First-principles data

Within RPBE//r2SCAN+rVV10, the etch step (*O)3SiF + HF(g) + H2O(g) → (*O)2SiF2 + *OH + H2O(g) (HF breaking the Si-O back bond, with H2O as the proton's relay) on α-cristobalite SiO₂(101) with 4.9 × 10¹⁴ NH₂ cm⁻² (1.63 nm² slab model) (remark: r2SCAN+rVV10 missed its lab check on barriers; a proton is already shared or passed in the adsorbed state; other bonds change too; the surface is metastable, as it has a lower form) is found to have a reaction barrier relative to the initial structure of the pathway of 1.58 eV.

Within r2SCAN+rVV10, the etch step (*Si)2(*SiCl)SiCl + HCl(g) → (*Si)(*SiCl)SiCl2 + *SiH (HCl breaking the Si-Si back bond; doped with As; As in place of a subsurface Si, two bonds from the site) on Si(100)-(2×1):Cl with one Cl per dimer atom (1.18 nm² slab model) (remark: this method missed its lab check on barriers; a lower path may exist; a state is metallic, and so sensitive to the k-mesh; for very heavy doping, and the dopant's effect is uncertain by about 0.1 eV; other bonds change too) is found to have a forward barrier from the adsorbed state of 1.65 eV, a transition-state energy relative to the separated reactants of 1.48 eV, a reverse barrier from an intermediate of 1.06 eV and an overall energy barrier (largest rise from any state to a later one) of 1.65 eV.

Within r2SCAN+rVV10, the ligand transfer O* + COCl2 → O-COCl* + Cl*, which hands Cl to a top Hf atom (originally bonded to 6 O) on uncovered monoclinic HfO₂ (1̄11) (A = 1.31 nm² per surface cell) (remark: not checked against measurements; a lower path may exist; the saddle may be that of another motion) is found to have an activation energy Ea, referenced to the adsorbed state of 0.17 eV, a transition-state energy relative to the separated reactants of -0.76 eV, a backward reaction barrier of 2.22 eV and an overall barrier (largest rise from any state to a later one) of 0.17 eV.

Within HSE06-D3(BJ)//r2SCAN+rVV10, the reaction O-H* + O-Y(OH)2* → (O)2Y(OH)* + H2O (condensation; following O-H* + YCp3 → O-Y(C5H5)2* + CpH and then O-Y(C5H5)2* + H2O → O-Y(C5H5)(OH)* + CpH and then O-Y(C5H5)(OH)* + H2O → O-Y(OH)2* + CpH; the grafted Y is bonded to one O and two OH of the surface) on α-Al₂O₃(0001) hydroxylated to 15.3 bridging OH/nm² (lateral cell size 1.37 nm²) (remark: not checked against measurements) is found to have an activation energy of 0.64 eV, a backward activation energy from the adsorbed product complex of 0.03 eV and an overall energy barrier including desorption (largest rise from any state to a subsequent one) of 1.51 eV.